Calculated properties

Formula  Space group  Theory  Result
RuRh3Al4  Pmmm  r2SCAN  bare intraband plasma frequency ħω_p 4.88 eV; lowest unscreened intraband plasma energy over electric-field directions 4.80 eV; energy of the lowest plasmon mode 19.92 eV; fraction of incident sunlight absorbed by an opaque specimen 47 %; luminous transmittance T_lum for a 10 nm thin film 30 %; spectral extent of optical hyperbolicity 0.00 eV
ordered Ba0.5Sr0.5Ag  Fm-3m  r2SCAN  bare intraband plasma frequency ħω_p 4.30 eV; energy of the lowest plasmon mode 6.87 eV; fraction of incident sunlight absorbed by an opaque specimen 46 %; luminous transmittance T_lum for a 10 nm thin film 44 %; avg. Im ε_inter for λ from 800 to 2500 nm 15
IrB  P63/mmc  r2SCAN  bare intraband plasma frequency ħω_p 4.79 eV; lowest unscreened intraband plasma energy over electric-field directions 4.58 eV; energy of the lowest plasmon mode 23.63 eV; fraction of incident sunlight absorbed by an opaque specimen 48 %; luminous transmittance T_lum for a 10 nm thin film 28 %; spectral extent of optical hyperbolicity 0.00 eV
La3Pd4Zn4  C2/m  r2SCAN  bare intraband plasma frequency ħω_p 3.86 eV; lowest unscreened intraband plasma energy over electric-field directions 3.28 eV; energy of the lowest plasmon mode 11.11 eV; plasmonic quality factor −ε_1/ε_2 at 633 nm 0.73; fraction of incident sunlight absorbed by an opaque specimen 36 %; luminous transmittance T_lum for a 10 nm thin film 37 %
Ta4Al5  I4/mmm  r2SCAN  bare intraband plasma frequency ħω_p 4.12 eV; lowest unscreened intraband plasma energy over electric-field directions 3.47 eV; energy of the lowest plasmon mode 19.18 eV; fraction of incident sunlight absorbed by an opaque specimen 42 %; luminous transmittance T_lum for a 10 nm thin film 26 %; spectral extent of optical hyperbolicity 0.00 eV
BiIn4Te3  I4/mmm  r2SCAN+rVV10  bare intraband plasma frequency ħω_p 6.05 eV; lowest unscreened intraband plasma energy over electric-field directions 5.85 eV; energy of the lowest plasmon mode 14.02 eV; fraction of incident sunlight absorbed by an opaque specimen 40 %; luminous transmittance T_lum for a 10 nm thin film 20 %; spectral extent of optical hyperbolicity 0.00 eV
MgPd6Te2  P-62m  r2SCAN  bare intraband plasma frequency ħω_p 3.61 eV; lowest unscreened intraband plasma energy over electric-field directions 3.37 eV; energy of the lowest plasmon mode 18.20 eV; fraction of incident sunlight absorbed by an opaque specimen 42 %; luminous transmittance T_lum for a 10 nm thin film 21 %; spectral extent of optical hyperbolicity 0.00 eV
Sc3Rh3Ga8  Immm  r2SCAN  bare intraband plasma frequency ħω_p 3.12 eV; lowest unscreened intraband plasma energy over electric-field directions 2.53 eV; energy of the lowest plasmon mode 14.62 eV; fraction of incident sunlight absorbed by an opaque specimen 43 %; luminous transmittance T_lum for a 10 nm thin film 21 %; spectral extent of optical hyperbolicity 0.00 eV